crystal & space group & case & theory & remark & result \\
\hline
protolytic elimination of CH$_{4}$ from Ga(CH$_{3}$)$_{2}$Cl + HCl to form Ga(CH$_{3}$)Cl$_{2}$ in the gas phase & - & - & ωB97X-D3(BJ) & - & molar reaction entropy Δ$_{r}$S at T = 298 K and p = 1 bar -7.3 J/(mol K); ΣZPE(products) − ΣZPE(reactants) 9.4 kJ mol⁻¹ \\
the aqueous cleavage of the Si-Si bond of SiH3-SiH3 (a cluster model of silicon) by water & - & 1 further explicit water, in pure water, direct path with no adduct & ωB97M-V/SMD//B3LYP-D4 & this method missed its lab check & G(reactant complex) − G(separated reactants) at 25 °C 19.9 kJ mol⁻¹; TS Gibbs energy relative to the separated reactants at 25 °C (Si-O formation, Si-Si rupture, H transfer) 154.2 kJ mol⁻¹; free energy of the product complex with respect to the isolated reactants at 25 °C -59.0 kJ mol⁻¹ \\
BAs & F-43m & C on B's site at the coherent twin boundary on (111), a rotation twin, charge +1 & r²SCAN (VASP) & not checked against measurements; uncertain by about 0.005 eV from the potential step across the fault & dopant segregation energy at the site closest to the fault plane, taken from the side of the polar fault with the lower dopant energy, negative values meaning segregation is favored 0.009 eV \\
amorphous Ga-Zn oxide (Ga:Zn = 2:1) & - & Ga atom (with a share of the trapped electrons; neighbours O at 1.81, 1.96 and 1.99 Å; nearest metal Ga at 2.59 Å; 1.46 Å from the defect) at an O vacancy with one H 2.8 Å away (charge -1; as H on metal; the missing O was bonded to 2 Ga and 1 Zn; the metals nearest to the vacant site are Ga at 1.5 Å, Ga at 1.5 Å, Zn at 2.6 Å, Ga at 3.5 Å and Zn at 3.5 Å) & r²SCAN ΔSCF & not checked against measurements; a learned potential made the glass; metals trap two of the electrons; without the cell's charged background, about 0.2 eV higher per unit of positive charge & Ga 2p core-level shift (CLS) from the mean Ga binding energy in the pristine film -0.53 eV \\
bare Mo(110) & - & C atom (bonded to 2 H, O and C; one of 4 alike) of intact adsorbed Hf(OEt)4, coverage 0.65 per nm² & PBEsol ΔSCF on r²SCAN+rVV10 geometries & its lab check passed, but had no case like this & binding energy of the C 1s photoemission line (zero at the Fermi level, calibrated using one measured line) 286.05 eV \\
AlSb:Te (F-43m, [Te] = 1.1×10²¹ cm⁻³, 6.25% of the Sb sublattice) & - & periodically repeated neutral impurity, at the pure host's r2SCAN+rVV10 lattice constants, SOC not included & HSE06 on r²SCAN geometries & this method missed its lab check & theoretical band gap change of the undoped host at the same electron concentration in a jellium background -0.046 eV \\
aluminum nitride (AlN) & - & complex formed by a substitutional Be impurity at the Al site and a substitutional Ca impurity at the Al site (BeAl–CaAl), charge -1, spin 1/2, about C1 symmetry, nucleus: Al with 4 N at 1.88 to 1.90 Å, 4.35 Å from the atom with the most spin & r²SCAN on HSE06 geometries & - & ²⁷Al quadrupolar coupling constant 1.84 MHz; Voronoi spin population of the atom 0.011 electrons \\
one Re atom on free-standing monolayer 1H-MoS2 with two neighbouring empty S columns & - & - & HSE06+rVV10 on r²SCAN+rVV10 geometries & the same calculation in r2SCAN+rVV10 missed its lab check; at its deepest site the atom has taken the place of one Mo, which it pushed off & binding energy at the most stable site, relative to the free atom (positive = bound) 5.89 eV; lowest-energy-site energy with respect to an adatom on the pristine monolayer -4.56 eV \\
bilayer of BiTeCl (Te-Bi-Cl from the bottom) on BiTeCl (Cl-Bi-Te from the bottom) midway between AcB CbA and AcB AcB stacking & - & sites labeled bottom to top, uppercase for anions and lowercase for cations & r²SCAN+rVV10 & not checked against measurements & E − E(AcB CbA) 15.50 meV per unit cell; vertical distance between the nearest atomic planes of adjacent layers 3.482 angstrom \\
bare W(110) & - & Mo atom (in C12H30MoN4; bonded to 4 N, and to W of the surface) of reacted Mo(NtBu)2(NMe2)2 (split into C10H24MoN3 (on W) and C2H6N (on W)), coverage 0.67 per nm² & RPBE ΔSCF on r²SCAN+rVV10 geometries & not checked against measurements; other products may be lower; less sure for a transition metal in a compound & core-level Mo 3d5/2 binding-energy shift (relative to Mo bonded to 4 N in gaseous Mo(NtBu)2(NMe2)2, after adding the adsorbate-free surface's work function) -1.83 eV \\
otherwise unpassivated GaAs(110) surface & - & reaction H* + H* → H2(g) (recombinative desorption) at two bonded surface atoms (In-H and As-H), periodic surface cell, 1.35 nm² & ωB97M-V//r²SCAN+rVV10 & not checked against measurements & overall reaction energy, products separated 0.09 eV; reaction energy ΔE before by-product desorption, products adsorbed -0.03 eV; E$_{des}$ (product) 0.12 eV \\
TiSi & Pnma & dissolved W, rich limits set by the pure elements or spontaneous vacancies, ignoring other compounds & optB86b-vdW on r²SCAN geometries & not checked against measurements; this route is in doubt & Q$_{int}$ (equilibrium, Ti-rich, from the most stable site) 5.20 eV; Q$_{int}$ (equilibrium, Si-rich, from the most stable site) 6.74 eV \\
TiN(111), with a full layer of NH in the places of the next N & - & adsorbed product of the step N-H* + TiF4 → N-TiF3* + HF, coverage 1.08 per nm² & r²SCAN on r²SCAN+rVV10 geometries & an idealized termination; the product may have lower forms & surface work function in the presence of the adsorbate 3.82 eV \\
initially bare amorphous HfO2, then modified (O replaced by 2 Br: 2.5 per nm²) & - & recoil ejection of HfBr from the surface, kick along the outward normal to the group HfBr as a whole with ligands that it shared with its neighbours, which has 3 Hf-O, 3 Hf-Br and 1 Br-Hf bonds to the surface and whose Hf lies 1.62 Å below the highest atom, 1.19 nm² cell at 0 K, one trajectory after a recoil of 20.29 eV, the departing fragment being the kicked atoms with any ligands that hung on them, less any that have broken away & r²SCAN molecular dynamics & a learned potential made the glass & force opposing the fragment's departure at 14.57 fs 6.43 eV/Å; force opposing the fragment's departure at 29.11 fs 6.89 eV/Å; force opposing the fragment's departure at 44.16 fs 5.17 eV/Å; force opposing the fragment's departure at 62.25 fs 3.64 eV/Å; force opposing the fragment's departure at 80.79 fs 4.05 eV/Å; force opposing the fragment's departure at 104.98 fs 4.60 eV/Å \\
ordered Hf$_{0.5}$Zr$_{0.5}$O$_{2}$ & Pc & complex formed by a substitutional Mg impurity at the Hf site and a substitutional Sr impurity at the Hf site (MgHf–SrHf), alloy with ordered site occupancies, energetically preferred defect structure taken separately for each charge & DFT-HSE06 & not checked against measurements & algebraically smallest eigenvalue of P$_{ij}$, the elastic dipole tensor, in the 0 charge state (positive if the crystal expands) 6.1 eV; median of the three elastic dipole tensor eigenvalues for the defect with charge 0 (positive when the crystal tends to expand) 16.9 eV; largest eigenvalue of the defect force-dipole tensor at charge 0 (positive when the defect expands the lattice) 27.3 eV \\
Al$_{0.25}$Ga$_{0.75}$N/Si$_{3}$N$_{4}$ heterostructure formed on the polar surfaces of Al$_{0.25}$Ga$_{0.75}$N & - & Si atom (bonded to 4 N at 1.71 to 1.87 Å; 1.9 Å from the defect's centre; 1.2 Å into the amorphous Si3N4 from the interface at the N face (000-1) of Al0.25Ga0.75N) at an N dangling bond (backed by two Ga and one Al) (charge -1; 0.7 Å into the Al0.25Ga0.75N from the interface at the N face (000-1) of Al0.25Ga0.75N) in a stack & r²SCAN ΔSCF on HSE06 geometries & atoms' shifts narrowly missed their lab check; one small model of the interface; the defect has rebonded away from its first site; the frozen core made Si's shifts 12% too large in test molecules & ΔBE(Si 2p) vs. the interior mean of defect-free amorphous Si$_{3}$N$_{4}$ -0.57 eV \\